First-principles data

Crystal & Symmetry & Case & Functional & Remark & Surface energy [J/m²] \\
\hline
Ca2VIr3 & P63/mmc & (10-10) surface, 4.7 Å film & DFT-r2SCAN & - & 1.57 \\
(11$\bar{2}$0)-oriented AsBeLi surface & P6$_{3}$mc & thickness t = 3.8 Å & r2SCAN+D4 & doubtful: it includes the strain energy of another functional's geometry & 0.84 \\
(11$\bar{2}$0)-oriented LaLi$_{2}$NaP$_{2}$ surface & P$\bar{3}$m1 & thickness t = 10.7 Å & optB86b-vdW & doubtful: it includes the strain energy of another functional's geometry & 1.06 \\
V5Se4 & I4/m & (101) surface, 6.2 Å film & DFT-r2SCAN & - & 1.26 \\
(100)-oriented HfNbPd surface & P4/nmm & thickness t = 8.5 Å & DFT-HSE06 & doubtful: it includes the strain energy of another functional's geometry & 2.19 \\
(100)-oriented AgAu$_{2}$ surface & Cmcm & thickness t = 6.1 Å & DFT-r2SCAN & - & 1.08 \\
(010)-oriented NiS$_{4}$Zr$_{2}$ surface & Cm & thickness t = 7.3 Å & r2SCAN+rVV10 & - & 1.10 \\
(100)-oriented Ag$_{3}$Au$_{2}$Pd$_{2}$ surface & C2/m & thickness t = 8.8 Å & DFT-r2SCAN & - & 1.42 \\
(100)-oriented CoPtW$_{2}$ surface & I4/mmm & thickness t = 9.4 Å & DFT-HSE06 & doubtful: it includes the strain energy of another functional's geometry & 3.51 \\
(110)-oriented AlTa$_{5}$W$_{4}$ surface & P4/mmm & thickness t = 9.2 Å & PET-OMat-S (machine-learned potential) & - & 2.61 \\
(11$\bar{2}$0)-oriented AuBa$_{2}$Ca surface & R3m & thickness t = 8.9 Å & SOGGA & doubtful: it includes the strain energy of another functional's geometry & 0.44 \\
(010)-oriented Au$_{6}$RhZr$_{2}$ surface & C2/m & thickness t = 3.8 Å & DFT-r2SCAN & - & 1.41 \\
(001)-oriented Ge$_{6}$Ti$_{2}$V surface & C222 & thickness t = 20.0 Å & DFT-PBEsol & - & 1.71 \\
(110)-oriented Co$_{2}$FeNi surface & P4mm & thickness t = 5.2 Å & BEEF-vdW & doubtful: it includes the strain energy of another functional's geometry & 2.39 \\
(10$\bar{1}$0)-oriented Al$_{2}$Au$_{4}$CuMg surface & R$\bar{3}$m & thickness t = 6.4 Å & vdW-DF3-opt1 & doubtful: it includes the strain energy of another functional's geometry & 1.18 \\
(001)-oriented N$_{5}$Nb$_{3}$Ti$_{2}$ surface & C2/m & thickness t = 9.7 Å & DFT-r2SCAN & - & 1.96 \\
(101)-oriented As$_{2}$BaIr$_{2}$ surface & I4/mmm & thickness t = 15.4 Å & DFT-PBEsol & - & 0.97 \\
(110)-oriented CuSScSe surface & C2/m & thickness t = 10.7 Å & DFT-r2SCAN & - & 0.68 \\
Cu3Nb2O8 & P-1 & (001) surface, 11.5 Å film & DFT-HSE06 & not the ground state & 0.84 \\
(110)-oriented Ag$_{7}$Cu$_{3}$ surface & P4/mmm & thickness t = 8.1 Å & PET-OMAD-S (machine-learned potential) & - & 1.26 \\
Co2PtNi2 & R-3m & (10-11) surface, 4.4 Å film & EAM (force field) & - & 2.26 \\
(11$\bar{2}$0)-oriented Cd$_{2}$S$_{2}$Te$_{3}$Zn$_{3}$ surface & R3m & thickness t = 8.4 Å & Stillinger-Weber (force field) & - & 0.69 \\
(010)-oriented Na$_{2}$PtS$_{2}$ surface & Immm & thickness t = 9.9 Å & MACE-MPA-0+D3(BJ) (machine-learned potential) & - & 0.77 \\
CsI2Br & Pnma & (001) surface, 14.5 Å film & SevenNet-l3i5 (machine-learned potential) & - & 0.05 \\